Formula	Symmetry	Theory	Magnetic moment [μB/atom]
Ta3O6N	Cm	HSE06 hybrid DFT	0.00
LaCdZn2P3	P63mc	DFT (PBEsol)	0.00